1. TaMoTe4 (space group Pmn21, #31): r2SCAN+rVV10 plasma energy 2.26 eV, square root of the mean-square Fermi velocity 3.71 ×10⁵ m/s, ρλ 37.6 ×10⁻¹⁶ Ω m², lowest Drude plasma frequency 1.28 eV, maximum plasma energy ħω_p 3.16 eV, ρ0λ along the best axis 21.1 ×10⁻¹⁶ Ω m²